mBEEF predicts that a (11$\bar{2}$0)-oriented ordered Mg$_{0.5}$Zn$_{0.5}$S surface (P3m1) (7.8 Å thick film) has an ionisation energy of 6.83 eV.

DFT (LDA) predicts that a (100)-oriented Pb$_{4}$SSe$_{4}$Sn surface (I4/m) (9.5 Å thick film) has an ionisation energy of 4.83 eV.

DFT-r2SCAN gives a (11$\bar{2}$0)-oriented ordered Mg$_{0.25}$Hg$_{0.25}$Zn$_{0.5}$Te surface (P3m1) (6.6 Å thick film) an ionisation energy of 5.63 eV.

HSE06+D3(BJ) gives a sheet of HfTeSe4 (P2/m) (3 layers) an ionisation energy of 5.85 eV.

PBEsol+D3(BJ) gives a (010)-oriented Ba$_{2}$Se$_{3}$ surface (P$\bar{1}$) (19.6 Å thick film) an ionisation energy of 3.50 eV.

N12 gives a (100)-oriented Br$_{2}$Cl$_{4}$Cs$_{2}$Sn surface (I4/mmm) (7.5 Å thick film) an ionisation energy of 6.70 eV.

DFT-HSE06 gives a (001)-oriented cadmium hexafluorozirconate surface (Fm$\bar{3}$m) (8.4 Å thick film) an ionisation energy of 11.47 eV.

DFT-HSE06 gives a (001)-oriented MoN$_{3}$Y surface (C2/c) (5.8 Å thick film) an ionisation energy of 5.87 eV.

EV93 gives a (11$\bar{2}$0)-oriented ordered AlP$_{0.25}$As$_{0.25}$Sb$_{0.5}$ surface (P3m1) (6.2 Å thick film) an ionisation energy of 4.87 eV.

TASK gives a sheet of Na2PdCl6 (R-3) (1 layer) an ionisation energy of 8.36 eV.

DFT-r2SCAN gives a (100)-oriented AuRbSe surface (Cmcm) (13.5 Å thick film) an ionisation energy of 4.47 eV.

DFT (LDA) gives the (010) surface plane of scotlandite (lead sulfite) (10.6 Å thick film) an ionisation energy of 6.36 eV.